ordered Sn0.5Ge0.5O2 (space group Cmmm, no. 65)
functional: HSE
Nv*K* (electrons, HSE06): 1
me* (HSE06, lightest direction): 0.21 m_e
HSE06 conduction-band effective mass in the heavy-mass direction: 0.29 m_e
assured electron complexity factor (HSE06): 1
assured electron density-of-states effective mass (HSE06): 0.24 m_e
minimum direct CB1–CB2 splitting near the CBM (HSE06, up to 5 eV): 4.57 eV

Bi2Ga4O9 (space group Pbam)
functional: HSE
Nv*K* (electrons, HSE06): 1.1
me* (HSE06, lightest direction): 0.51 m_e
HSE06 conduction-band effective mass in the heavy-mass direction: 1.57 m_e
HSE06 minimum direct CB1–CB2 splitting near the CBM: 0.47 eV
assured electron complexity factor (HSE06): 1.1
assured electron density-of-states effective mass (HSE06): 0.79 m_e

tantalum vanadium oxide (TaVO5) (space group Pnma, no. 62)
functional: HSE
Nv*K* (electrons, HSE06): 1
me* (HSE06, lightest direction): 0.61 m_e
HSE06 conduction-band effective mass in the heavy-mass direction: 0.95 m_e
HSE06 minimum direct CB1–CB2 splitting near the CBM: 0.07 eV
assured electron complexity factor (HSE06): 1
assured electron density-of-states effective mass (HSE06): 0.72 m_e

ordered Mg0.75Hg0.25O (space group Pm-3m, no. 221)
functional: HSE
Nv*K* (electrons, HSE06): 1
me* (HSE06, lightest direction): 0.22 m_e
HSE06 conduction-band effective mass in the heavy-mass direction: 0.22 m_e
assured electron complexity factor (HSE06): 1
assured electron density-of-states effective mass (HSE06): 0.22 m_e
minimum direct CB1–CB2 splitting near the CBM (HSE06, up to 5 eV): 4.21 eV